Simulation summary

clean Al(111) surface after addition of 7.3 Cl/nm², recoil ejection of Cl from the surface, kick along the outward normal to the Cl atom, which has 1 Cl-Al bond to the surface and is outermost, 0.83 nm² cell at 0 K, one trajectory after a recoil of 6.661 eV; r2SCAN molecular dynamics; force pulling the Cl atom back toward the surface at 9.02 fs: 3.01 eV/Å; force pulling the Cl atom back toward the surface at 19.54 fs: 2.69 eV/Å; force pulling the Cl atom back toward the surface at 32.09 fs: 2.05 eV/Å; force pulling the Cl atom back toward the surface at 44.57 fs: 1.29 eV/Å; force pulling the Cl atom back toward the surface at 62.09 fs: 0.71 eV/Å; force pulling the Cl atom back toward the surface at 78.56 fs: 0.42 eV/Å